DFT results

Within DFT-r2SCAN, Ti2GaC MAX phase [P63/mmc] (-1.5% biaxial strain in the (11-20) plane) is found to have a density of states within about 0.2 eV of the Fermi level of 0.326 states/eV per atom, an energy relative to the unstrained cell of 6.954 meV/atom and a mean in-plane stress, positive in tension of -5.449 GPa. tetragonal Pd5Ti3 [P4/mmm, No. 123] (at p = 20 GPa) was studied in DFT-HSE06, where its density of states within about 0.2 eV of the Fermi level equals 0.436 states/eV per atom. CuSiP2 [I-42d] was studied in r2SCAN+SOC, where its density of states within about 0.2 eV of the Fermi level equals 0.543 states/eV per atom. tetragonal Ga2PtMn [P4/mmm, No. 123] was studied in WC (remark: not the ground state), where its density of states within about 0.2 eV of the Fermi level equals 0.527 states/eV per atom, its mean Fermi velocity equals 3.885 10⁵ m/s, its spin polarisation near the Fermi level equals -41.49 %, its largest spin moment on one atom equals 2.229 μB, its magnetocrystalline anisotropy (positive for an easy axis) equals 0.203 meV/atom and its magnetocrystalline anisotropy per volume (positive for an easy axis) equals 2.346 MJ/m³. Within DFT-PBEsol, tetragonal Sn5AgCo4 [P4/mmm, No. 123] is found to have a density of states within about 0.2 eV of the Fermi level of 0.719 states/eV per atom, a spin polarisation near the Fermi level of -47.89 % and a largest spin moment on one atom of 0.684 μB. Within DFT-r2SCAN, Gd3Se2F4 [I4/mmm] (remark: doubtful: the run may have ended in a false, metastable or unconverged electronic or spin state) is found to have a density of states within about 0.2 eV of the Fermi level of 1.606 states/eV per atom, a spin polarisation near the Fermi level of -94.46 % and a largest spin moment on one atom of 6.903 μB. trigonal Ru2Mo3V4 [P-3m1, No. 164] (at p = 8 GPa) was studied in DFT-r2SCAN, where its density of states within about 0.2 eV of the Fermi level equals 0.649 states/eV per atom. Within DFT-PBEsol, rhombohedral Al4RhIr2 [R-3m, No. 166] is found to have a density of states within about 0.2 eV of the Fermi level of 0.422 states/eV per atom, a shear modulus (Hill average) of 81.08 GPa, a Young's modulus (Hill average) of 212.8 GPa, an elastic constant C11 of 319.9 GPa, an elastic constant C12 of 131.7 GPa and an elastic constant C13 of 128.2 GPa. Within r2SCAN+D3(BJ), bcc Ag (uniaxial strain ε = +1.2% along [001]) is found to have a density of states within about 0.2 eV of the Fermi level of 0.268 states/eV per atom, a mean Fermi velocity of 14.44 10⁵ m/s, an energy relative to the unstrained cell of -1.349 meV/atom and a uniaxial stress, positive in tension of -1.286 GPa. Within DFT-HSE06, rhombohedral ZnNi2RuSc4 [R-3m, No. 166] is found to have a density of states within about 0.2 eV of the Fermi level of 0.456 states/eV per atom. Within v2-sregTM, tetragonal AgTiHf [P4/nmm, No. 129] is found to have a density of states within about 0.2 eV of the Fermi level of 1.018 states/eV per atom. Within DFT-HSE06, hcp Cu [P63/mmc] (+1.5% biaxial strain in the (0001) plane) is found to have a density of states within about 0.2 eV of the Fermi level of 0.236 states/eV per atom, a mean Fermi velocity of 13.75 10⁵ m/s, an energy relative to the unstrained cell of 1.737 meV/atom and a mean in-plane stress, positive in tension of 3.204 GPa.